With r2SCAN+rVV10, we obtain for the band of the antisymmetric C-H stretch of CH3 bonded to C (mixed with the antisymmetric C-H stretch of CH3 bonded to N; 8 modes per cell) at the reacting site after the step Hf(NEtMe)4 → Hf(NEtMe)3* + NEtMe* on bare Si(100), with buckled dimers (p(2×2)) (1.2 nm² cell) (remark: the product may have lower forms) an intensity-weighted average harmonic wavenumber of 3082 cm-1, a Morse-corrected vibrational frequency of 2953 cm-1 and a ν̃_harm with H replaced by ²H of 2281 cm-1.

With DFT-PBEsol, we obtain for the band of the O-H stretch of weakly hydrogen-bonded OH bonded to two Hf (2 modes per cell) at the reacting site after the step O-H* + HfCl4 → O-HfCl3* + HCl on hydroxylated m-HfO₂(001) (7.6 μ-OH per nm²) (cell area 1.1 nm²) (remark: such values missed their lab check in r2SCAN+rVV10; the product may have lower forms) an intensity-weighted average harmonic wavenumber of 3593 cm-1.

Calculations on a carbon–carbon defect pair (C_Si–C_Si) in beta-Si₃N₄ [No. 176] (charge -4, C1 but nearly Cs symmetry, local vibrational mode: the 2nd highest of 5 found about its light atoms) with DFT-r2SCAN (remark: the structure may be metastable in r2SCAN; further local modes may be missing) yield a wave number within the harmonic approximation of 1453 cm-1, a harmonic frequency with both ¹²C atoms of the defect replaced by ¹³C of 1416 cm-1 and a harmonic vibrational frequency with one ¹⁴N atom 1.19 Å from the defect's C replaced by ¹⁵N of 1439 cm-1.

Calculations on the band of the antisymmetric Hf-Cl stretch of Cl bonded to Hf (the higher in wavenumber of 2 such; one mode per cell) at the reacting site after the step Hf-O-H* + HfCl4 → Hf-O-HfCl3* + HCl (earlier: HfCl4 binds at O-H and loses Cl as HCl, then H2O replaces the grafted group's Cl with OH, releasing HCl (three times)) on α-cristobalite SiO₂(101) with a single-silanol density of 4.9 nm⁻² (cell area 1.6 nm²) with rev-vdW-DF2 (remark: such values missed their lab check in r2SCAN+rVV10; the product may have lower forms; less sure, as it couples to atoms that were held) yield a wave number (harmonic) of 378 cm-1.

With DFT-PBEsol, we obtain for the band of the O-H stretch of weakly hydrogen-bonded OH bonded to two Al (mixed with the O-H stretch of OH bonded to two Al; one mode per cell) at the reacting site after the step O-H* + SiH2Cl2 → O-SiH2Cl* + HCl on α-Al₂O₃(0001) (hydroxylated, bridging OH: 15.3 nm⁻²) (cell area 1.4 nm²) (remark: such values missed their lab check in r2SCAN+rVV10; the product may have lower forms) a wave number (harmonic) of 3643 cm-1.

Calculations on the band of the antisymmetric Si-H stretch of SiH3 bonded to Si (one mode per cell) at the reacting site after the step Si2H6(g) → Si2H5* + H* (at two bonded surface atoms (bare Ge and bare Ge)) on otherwise H-terminated Ge(110) (cell area 1.4 nm²) with DFT-PBEsol (remark: the product may have lower forms) yield a wave number (harmonic) of 2157 cm-1.